First-principles data

With HSE06-D3(BJ)//r2SCAN+rVV10, we obtain for the etch step (*O)3SiBr + H2O(g) → (*O)3Si(OH) + HBr(g) (H2O replacing Br) on α-cristobalite SiO2(101) with 4.9 single silanols per nm² (1.63 nm² cell) (remark: r2SCAN+rVV10 missed its lab check on barriers; a higher saddle may lie on the way) an activation barrier (from the adsorbed state) of 1.03 eV, a transition-state energy (relative to the separated reactants) of 0.43 eV and a reverse barrier (from the adsorbed products) of 0.99 eV.
With HSE06-D3(BJ)//r2SCAN+rVV10 with a CCSD(T) cluster correction, we obtain for the reaction Cl* + H* → HCl(g) (recombinative desorption) at two bonded surface atoms (Si-Cl and Si-H) on H-covered Si(110) surface, apart from the reacting sites (cell cross-section 1.25 nm² parallel to the surface) (remark: r2SCAN+rVV10 missed its lab check on barriers) an activation barrier of 2.89 eV, a reverse barrier (from the adsorbed products) of 0.05 eV and an overall barrier (largest rise from any state to a later one, desorption included) of 3.07 eV.
Calculations on the reaction Cl* + H* → HCl(g) (recombinative desorption) at the two atoms of one dimer (Si-Cl and Ge-H) on Si(001) 2×1 surface without co-adsorbates (cell cross-section 2.36 nm² parallel to the surface) with RPBE//r2SCAN+rVV10 (remark: r2SCAN+rVV10 missed its lab check on barriers; a lower path may exist; no saddle was found) yield an activation barrier of 1.82 eV.
Calculations on the reaction O-H* + O-MoO2Cl* → (O)2MoO2* + HCl (later ligand exchange; following O-H* + MoO2Cl2 → O-MoO2Cl* + HCl; the grafted Mo is bonded to two O and one OH of the surface) on hydroxylated monoclinic HfO2(001), with 7.6 bridging OH per nm² (1.06 nm² cell) with rev-vdW-DF2//r2SCAN+rVV10 (remark: r2SCAN+rVV10 missed its lab check on barriers; a lower path may exist; the products lie above the transition state; the saddle covers only part of the step) yield an activation barrier of 0.57 eV and an overall barrier (largest rise from any state to a later one, desorption included) of 1.57 eV.
With rev-vdW-DF2//r2SCAN+rVV10, we obtain for the etch step (*N)2(*NH)SiH + HF(g) → (*N)2(*NH)SiF + H2(g) (HF replacing H) on β-Si3N4(0001) with 6.0 NH2 and 6.0 NH per nm² (1.50 nm² cell) (remark: r2SCAN+rVV10 missed its lab check on barriers) an activation barrier (from the adsorbed state) of 1.53 eV, a transition-state energy (relative to the separated reactants) of 0.97 eV and a reverse barrier (from the adsorbed products) of 2.53 eV.